{"compound": "Co8RuS8", "space_group": "Fm-3m", "method": "r2SCAN meta-GGA", "remark": "without LO-TO splitting", "highest-frequency Γ mode without LO–TO splitting [cm-1]": 470}
{"compound": "Ba4In2S5Te2", "space_group": "P4/mbm", "system": "Te 3d photoelectron line, reference: NiTe2, in space group 164", "method": "r2SCAN meta-GGA", "VBM-referenced binding energy (BE) [eV]": 571.86, "ΔBE [eV]": -0.76, "initial-state contribution to the binding energy shift [eV]": -1.83, "final-state contribution to the core-level shift [eV]": 1.07}
{"compound": "Cl5Pa", "space_group": "C2/c", "system": "electron carriers", "method": "HSE06+SOC", "remark": "The electrons are so heavy that they may hop rather than move in bands, which the calculation assumes", "absolute Seebeck coefficient S(T = 600 K) at doping level N = 1e+18 cm⁻³ [μV/K]": -827, "absolute Seebeck coefficient S(T = 600 K) at doping level N = 1e+19 cm⁻³ [μV/K]": -628, "absolute Seebeck coefficient S(T = 600 K) at doping level N = 1e+20 cm⁻³ [μV/K]": -430, "absolute Seebeck coefficient S(T = 600 K) at doping level N = 1e+21 cm⁻³ [μV/K]": -226}
{"compound": "PtS", "space_group": "P4_2/m", "system": "electron carriers", "method": "r2SCAN+SOC", "remark": "The undoped crystal's own electrons and holes change the coefficient by 10 μV/K or more up to 10¹⁹ per cm³ at 600 K and up to 10²⁰ at 900 K, and the second set's often at heavier doping and lower temperature too. Those values hang on the gap, and on giving electrons and holes the same relaxation time. r2SCAN usually makes a gap too narrow. HSE06 gives these bands a gap of 1.19 eV", "absolute Seebeck coefficient S(T = 900 K) at doping level N = 1e+18 cm⁻³ [μV/K]": -84, "absolute Seebeck coefficient S(T = 900 K) at doping level N = 1e+19 cm⁻³ [μV/K]": -134, "absolute Seebeck coefficient S(T = 900 K) at doping level N = 1e+20 cm⁻³ [μV/K]": -215, "absolute Seebeck coefficient S(T = 900 K) at doping level N = 1e+21 cm⁻³ [μV/K]": -109}
{"compound": "CuIrS4Sn", "space_group": "Imma", "method": "r2SCAN meta-GGA", "largest ω_LO among the polar modes [cm-1]": 389}
{"compound": "Rb2Co(H2P2O7)2·2H2O", "space_group": "P-1", "method": "r2SCAN+U and HSE06", "optical permittivity ε_opt": 2.28, "ionic contribution to the dielectric constant": 3.14, "refractive index (RI)": 1.51, "optical birefringence": 0.032, "normal-incidence reflectance below the band gap": 0.041, "electronic polarizability [Å³ per formula unit]": 26.5}
{"compound": "Cr3In2O8", "space_group": "C2/m", "method": "r2SCAN+U", "volume per atom [A^3/atom]": 11.2}
{"compound": "AlGaS4Sr", "space_group": "P4/nbm", "system": "electron carriers", "method": "r2SCAN+SOC", "maximum power factor divided by relaxation time at 300 K with a Seebeck coefficient magnitude of at least 100 μV/K [×10¹⁰ W/(m K² s)]": 2.8, "maximum power factor divided by relaxation time at 600 K with a Seebeck coefficient magnitude of at least 100 μV/K [×10¹⁰ W/(m K² s)]": 8.1, "maximum power factor divided by relaxation time at 900 K with a Seebeck coefficient magnitude of at least 100 μV/K [×10¹⁰ W/(m K² s)]": 20}
{"compound": "1T-HfSe2", "system": "p-type transport", "method": "PBEsol on HSE06 bands+SOC", "m*_cond ∥ a at T = 300 K [m_0]": 0.29, "m*_cond (∥ c, 300 K) [m_0]": 0.94}
{"compound": "B3LaO10Sr4", "space_group": "Cm", "method": "r2SCAN meta-GGA", "optical permittivity ε_opt": 3.00, "ionic contribution to the dielectric constant": 7.44, "refractive index (RI)": 1.73, "optical birefringence": 0.029, "normal-incidence reflectance below the band gap": 0.072, "electronic polarizability [Å³ per formula unit]": 25.0}
{"compound": "Fe3O12P3Sr", "space_group": "Imma", "method": "r2SCAN+U", "average on-site harmonic force constant for strontium [N/m]": 85, "average on-site harmonic force constant for iron [N/m]": 201, "average on-site harmonic force constant for phosphorus [N/m]": 981, "average on-site harmonic force constant for oxygen [N/m]": 332}
{"compound": "Ru2SiZr", "space_group": "Fm-3m", "system": "p-type transport", "method": "r2SCAN+SOC", "remark": "The undoped crystal's own electrons and holes change the coefficient by 10 μV/K or more up to 10¹⁹ per cm³ at 600 K and up to 10¹⁹ at 900 K, and the second set's often at heavier doping and lower temperature too. Those values hang on the gap, and on giving electrons and holes the same relaxation time. HSE06 gives these bands a gap of 0.89 eV", "(PF/τ)_max (300 K) [×10¹⁰ W/(m K² s)]": 4.5, "(PF/τ)_max (600 K) [×10¹⁰ W/(m K² s)]": 14, "(PF/τ)_max (900 K) [×10¹⁰ W/(m K² s)]": 35}